quartz (silica) (P3_221, No. 154), zinc-on-silicon substitution, charge -1, spin 1/2, about C2 symmetry, nucleus: O with 2 Si at 1.61 to 1.63 Å, 2.56 Å from the atom with the most spin, mean of 2 alike by HSE06 -> ¹⁷O HFC principal value Aii (lowest in magnitude) 1.60 MHz, intermediate-magnitude principal value of the ¹⁷O hyperfine tensor 1.67 MHz, principal component of A(¹⁷O) with the largest absolute value -2.60 MHz, core contribution to the ¹⁷O Fermi contact term 1.06 MHz
monoclinic hafnium oxide, oxygen self-interstitial paired with the oxygen self-interstitial, charge -1, spin 1/2, about C1 symmetry, nucleus: O with 1 O at 1.46 Å and 3 Hf at 2.17 to 2.79 Å, part of the defect, 4.48 Å from the atom with the most spin by HSE06 (remark: this charge is never the stable one) -> ¹⁷O HFC principal value Aii (lowest in magnitude) -0.10 MHz, intermediate-magnitude principal value of the ¹⁷O hyperfine tensor 0.11 MHz, principal component of A(¹⁷O) with the largest absolute value 0.21 MHz, core contribution to the ¹⁷O Fermi contact term 0.02 MHz
HZO (Pc, No. 7), copper-on-hafnium substitution, polar orthorhombic phase, Hf and Zr in alternate (001) planes, charge -2, spin 1/2, about C1 symmetry, nucleus: O with 2 Zr at 1.95 to 2.05 Å and 1 Cu at 2.21 Å, 2.21 Å from the atom with the most spin by HSE06 -> ¹⁷O HFC principal value Aii (lowest in magnitude) 0.89 MHz, intermediate-magnitude principal value of the ¹⁷O hyperfine tensor 2.81 MHz, principal component of A(¹⁷O) with the largest absolute value 2.88 MHz, core contribution to the ¹⁷O Fermi contact term -0.12 MHz
beta-Ga2O3 (C2/m), As on O's site, charge +2, spin 1/2, on the O site with 3 Ga at a mean 1.91 Å, about C1 symmetry, nucleus: O with 3 Ga at 1.84 to 1.98 Å, 2.96 Å from the atom with the most spin by HSE06 (remark: this charge is never the stable one) -> ¹⁷O HFC principal value Aii (lowest in magnitude) -29.4 MHz, intermediate-magnitude principal value of the ¹⁷O hyperfine tensor -29.4 MHz, principal component of A(¹⁷O) with the largest absolute value -59.3 MHz, core contribution to the ¹⁷O Fermi contact term 7.80 MHz
wurtzite zinc oxide (P6_3mc, No. 186), selenium-on-oxygen substitution, charge +1, spin 1/2, about C1 symmetry, nucleus: O with 4 Zn at 1.95 to 1.99 Å, 3.29 Å from the atom with the most spin by HSE06 -> ¹⁷O HFC principal value Aii (lowest in magnitude) -1.45 MHz, intermediate-magnitude principal value of the ¹⁷O hyperfine tensor -1.53 MHz, principal component of A(¹⁷O) with the largest absolute value -23.5 MHz, core contribution to the ¹⁷O Fermi contact term 6.30 MHz
theta-alumina, oxygen vacancy, charge -1, spin 1/2, on the O site with 3 Al at a mean 1.79 Å, about Cs symmetry, nucleus: O with 3 Al at 1.75 to 1.87 Å, 5.73 Å from the atom with the most spin by HSE06 -> ¹⁷O HFC principal value Aii (lowest in magnitude) -13.8 MHz, intermediate-magnitude principal value of the ¹⁷O hyperfine tensor -13.8 MHz, principal component of A(¹⁷O) with the largest absolute value -19.6 MHz, core contribution to the ¹⁷O Fermi contact term 1.17 MHz
hexagonal La2O3 (P-3m1), interstitial H next to interstitial O, charge 0, spin 1/2, about Cs symmetry, nucleus: O with 4 La at 2.35 to 2.50 Å, 2.7 Å from the atom with the most spin by HSE06 (remark: this charge is never the stable one) -> ¹⁷O HFC principal value Aii (lowest in magnitude) 0.28 MHz, intermediate-magnitude principal value of the ¹⁷O hyperfine tensor 0.61 MHz, principal component of A(¹⁷O) with the largest absolute value -8.14 MHz, core contribution to the ¹⁷O Fermi contact term 2.22 MHz
Si2N2O (Cmc21), F on O's site next to a vacancy of N, charge -1, spin 1/2, about C1 symmetry, nucleus: O with 2 Si at 1.63 to 1.64 Å, 4.39 Å from the atom with the most spin by HSE06 -> ¹⁷O HFC principal value Aii (lowest in magnitude) -19.2 MHz, intermediate-magnitude principal value of the ¹⁷O hyperfine tensor -19.4 MHz, principal component of A(¹⁷O) with the largest absolute value -22.8 MHz, core contribution to the ¹⁷O Fermi contact term 0.37 MHz